rev-vdW-DF2//r²SCAN+rVV10 predicts that the reaction HBr(g) → HBr(surface, split or whole) on HBr/GaAs(110) (6.7 molecules nm⁻² adsorbed on the clean surface) (1.35 nm² cell) (remark: r2SCAN+rVV10 missed its lab check on metals; a rebuilt layer, which a real surface needn't reach) has an avg. reaction energy, zero to current coverage of -1.02 eV and an interval-averaged reaction energy (coverage from 4.4/nm² to the current coverage) of -0.29 eV.
RPBE//r²SCAN+rVV10 predicts that the reaction 1/2 Cl2(g) → Cl(surface) on Ge(111) with a full top-site Cl termination (one Cl per top Ge atom) after adsorbing 3.2 Cl per nm² (1.25 nm² cell) (remark: r2SCAN+rVV10 missed its lab check on metals; a rebuilt layer, which a real surface needn't reach) has an avg. reaction energy, zero to current coverage of -0.57 eV and an interval-averaged reaction energy (coverage from 1.6/nm² to the current coverage) of -0.98 eV.
rev-vdW-DF2//r²SCAN+rVV10 predicts that the reaction F(g) → F(surface) on initially bare HfN(100), after adsorbing 29.4 F per nm² (0.81 nm² cell) (remark: not checked against measurements; a rebuilt layer, which a real surface needn't reach; the slab may be too thin) has an avg. reaction energy, zero to current coverage of -5.31 eV.
rev-vdW-DF2//r²SCAN+rVV10 predicts that the reaction S(g) → S(surface) on initially bare CoSi2(111), ending in a Si-Co-Si trilayer, after adsorbing 12.8 S per nm² (1.10 nm² cell) (remark: not checked against measurements; a rebuilt layer, which a real surface needn't reach) has an avg. reaction energy, zero to current coverage of -4.13 eV.
RPBE//r²SCAN+rVV10 gives the reaction O(surface) + H2S(g) → S(surface) + H2O(g) on initially bare rutile SnO2(110), after replacing 4.7 O per nm² by S (1.29 nm² cell) (remark: not checked against measurements; sensitive to the slab's thickness) an avg. reaction energy, zero to current coverage of -0.37 eV and an interval-averaged reaction energy (coverage from 3.1/nm² to the current coverage) of -0.30 eV.
r²SCAN+rVV10 predicts that the reaction S(g) → S(surface) on initially bare NiSi(010), in the setting Pnma, whose b is the shortest axis, after adsorbing 14.2 S per nm² (1.13 nm² cell) (remark: not checked against measurements; a rebuilt layer, which a real surface needn't reach; the starting surface has a lower form) has an avg. reaction energy, zero to current coverage of -4.37 eV.
RPBE//r²SCAN+rVV10 predicts that the reaction 1/2 N2(g) → N(surface) on initially bare Si(100), with buckled dimers (p(2×2)), after adsorbing 1.7 N per nm² (1.18 nm² cell) (remark: r2SCAN+rVV10 missed its lab check on metals; a rebuilt layer, which a real surface needn't reach) has an avg. reaction energy, zero to current coverage of -0.69 eV.
rev-vdW-DF2//r²SCAN+rVV10 predicts that the reaction NH3(g) → N(surface) + 3/2 H2(g) on clean Nb(110) surface after uptake of 9.8 N atoms/nm² (0.92 nm² cell) (remark: r2SCAN+rVV10 missed its lab check; a rebuilt layer, which a real surface needn't reach) has an avg. reaction energy, zero to current coverage of -1.81 eV.
r²SCAN+rVV10 predicts that the reaction HBr(g) → HBr(surface, split or whole) on tetragonal SrTiO3(001) (SrO termination), clean at the outset, carrying 5.0 adsorbed HBr per nm² (1.21 nm² cell) (remark: not checked against measurements; a rebuilt layer, which a real surface needn't reach) has an avg. reaction energy, zero to current coverage of -2.28 eV and an interval-averaged reaction energy (coverage from 2.5/nm² to the current coverage) of -1.98 eV.
RPBE//r²SCAN+rVV10 predicts that the reaction HF(g) → HF(surface, split or whole) on HF-dosed β-Si3N4(10-10) with 4.5 nm⁻² NH2 and 4.5 nm⁻² NH, at HF coverage 1.5 nm⁻² (1.32 nm² cell) (remark: not checked against measurements) has an avg. reaction energy, zero to current coverage of -1.29 eV and an interval-averaged reaction energy (coverage from 0.8/nm² to the current coverage) of -1.26 eV.
r²SCAN+rVV10 predicts that the reaction 1/2 I2(g) → I(surface) on initially unpassivated 4H-SiC(11-20) with 7.5 nm⁻² adsorbed I (1.07 nm² cell) (remark: this method missed its lab check on metals) has an avg. reaction energy, zero to current coverage of -1.18 eV and an interval-averaged reaction energy (coverage from 3.7/nm² to the current coverage) of -0.79 eV.